DFT results

Al5Ni4Ru in P4/mmm, Ga-on-Al substitution (Ga_{Al}) (site 3 of 3), 1 in 20 by vdW-DF2 -> energy of substitution 1.03 eV
Ta2Ni3Zn in P63/mmc, (10-10) surface, 12.6 Å film by hybrid DFT (HSE06) (remark: doubtful: it includes the strain energy of another functional's geometry) -> surface energy 2.60 J m⁻²
SeTa2, neutral Ta vacancy (V_{Ta}) (13-fold site) in a sheet, 54-atom cell by hybrid DFT (HSE06) -> density of states N(E) averaged over approximately EF ± 0.4 eV 0.421 states/eV per atom
In6NP5 in Pmm2, neutral P vacancy (V_{P}) (site 3 of 3), 24-atom cell, from the pure elements by SevenNet-l3i5 (machine-learned potential) -> energy of formation 2.00 eV